reaction W(C6H6)2(g) + 12/17 (CH3)3CNH2(g) → W(s) + 42/17 chd(g) + 6/17 N2(g), chd: 1,3-cyclohexadiene
functional: CCSD(T) with measured sublimation enthalpies
ΔH_rxn(298 K): -0.35 eV

reaction Ti(N(CH3)2)2Cl2(g) + 6 SiH3Cl(g) → TiSi2(s) + 4 SiH2Cl2(g) + 2 CH3NCH2(g) + 6 H2(g)
functional: CCSD(T) with measured sublimation enthalpies and rev-vdW-DF2's formation energy of the solid
ΔH_rxn(298 K): 1.56 eV

reaction Ni(dmap)2(g) + CH3CH(CH3)OH(g) → Ni(s) + CH3C(CH3)O(g) + 2 HCN(g) + 2 CO(g) + 6 CH4(g), dmap: 1-dimethylamino-2-propoxide
functional: ωB97M-V with measured sublimation enthalpies
remark: this method missed its lab check
ΔH_rxn(298 K): 1.07 eV

reaction Ru(hfac)2(CO)2(g) + SiH4(g) → Ru(s) + SiH3OC(CF3)(CHC(CF3)(O))(g) + Hhfac(g) + 2 CO(g), Hhfac: hexafluoroacetylacetone (enol), hfac: hexafluoroacetylacetonate
functional: ωB97M-V with measured sublimation enthalpies
remark: this method missed its lab check
ΔH_rxn(298 K): 0.54 eV

reaction Ir(hfac)(CO)2(g) + 15/2 O3(g) → Ir(s) + 5/2 CF2O(g) + 9/2 CO2(g) + 15/2 O2(g) + HF(g), hfac: hexafluoroacetylacetonate
functional: ωB97M(2) with measured sublimation enthalpies
remark: the same calculation in ωB97M-V missed its lab check
ΔH_rxn(298 K): -30.43 eV

reaction 1/2 [CoCl2]2(g) + 2 SiH(CH3)3(g) → Co(s) + 2 SiCl(CH3)3(g) + H2(g)
functional: ωB97M(2) with measured sublimation enthalpies
remark: the same calculation in ωB97M-V missed its lab check
ΔH_rxn(298 K): -2.23 eV

reaction Rh(acac)3(g) + 9 N2H4(g) → Rh(s) + 6 CO(g) + 21/2 H2(g) + 9 N2(g) + 9 CH4(g), acac: acetylacetonate
functional: ωB97M-V with measured sublimation enthalpies
remark: this method missed its lab check
ΔH_rxn(298 K): -9.76 eV

reaction Cu(hfac)(cod)(g) + 4 O2(g) + 5/3 NH3(g) → Cu(s) + cod(g) + 5 CO2(g) + 5/6 N2(g) + 6 HF(g), cod: 1,5-cyclooctadiene, hfac: hexafluoroacetylacetonate
functional: ωB97M(2) with measured sublimation enthalpies
remark: the same calculation in ωB97M-V missed its lab check
ΔH_rxn(298 K): -19.08 eV

reaction 5 TiCpCl3(g) + 21 SiH3Cl(g) → Ti5Si3(s) + 5 CpH(g) + 18 SiH2Cl2(g) + 11 H2(g)
functional: ωB97M-V with measured sublimation enthalpies and rev-vdW-DF2's formation energy of the solid
remark: this method missed its lab check
ΔH_rxn(298 K): 0.17 eV

gas-to-solid reaction forming one MoSi2(s) from Mo(PF3)6(g) and 4 SiH2I2(g), with 2 SiI4(g), 6 PF3(g) and 4 H2(g) as by-products
functional: ωB97M(2) with measured sublimation enthalpies and rev-vdW-DF2's formation energy of the solid
remark: the same calculation in ωB97M-V missed its lab check
ΔH_rxn(298 K): 1.26 eV

the reaction 5 Mo(N(CH3)2)4(g) + 3 SiH3CH3(g) → Mo5Si3(s) + 20 CH3NCH2(g) + 13 H2(g) + 3 CH4(g)
functional: ωB97M(2) with measured sublimation enthalpies and rev-vdW-DF2's formation energy of the solid
remark: the same calculation in ωB97M-V missed its lab check
ΔH_rxn(298 K): 7.43 eV

reaction Ni(iPr-amd)2(g) + 1/3 Si3H8(g) → NiSi(s) + 2 CH3CH(CH3)NCHCH3(g) + 4/3 CH3CCH(g) + 2 HCN(g) + 11/3 H2(g), iPr-amd: N,N'-diisopropylacetamidinate
functional: ωB97M(2) with measured sublimation enthalpies and rev-vdW-DF2's formation energy of the solid
remark: the same calculation in ωB97M-V missed its lab check
ΔH_rxn(298 K): 4.63 eV

reaction Ru(acac)2(CO)2(g) + Al(CH3CH(CH2)CH3)3(g) → RuAl(s) + 9/2 CH3C(CH2)CH3(g) + 6 CO(g) + 5/2 H2(g), acac: acetylacetonate
functional: ωB97M-V with measured sublimation enthalpies and rev-vdW-DF2's formation energy of the solid
remark: this method missed its lab check
ΔH_rxn(298 K): 4.87 eV

reaction Pt(CH3)3Cp(g) + 23/2 O2(g) → Pt(s) + 8 CO2(g) + 7 H2O(g)
functional: ωB97M(2) with measured sublimation enthalpies
remark: the same calculation in ωB97M-V missed its lab check
ΔH_rxn(298 K): -51.43 eV